Computed values

Formula, Space group, Method, Result
cubic RhPdCuSb, F-43m, DFT (r2SCAN), plasma frequency 6.41 eV; Fermi velocity v_F (rms) 6.60 ×10⁵ m/s; bulk resistivity × electron mean free path 8.11 ×10⁻¹⁶ Ω m²
(XeF2)(N2O4), P-1, r²SCAN+rVV10, binding energy per atom relative to free atoms (SOC included) 2.92 eV atom⁻¹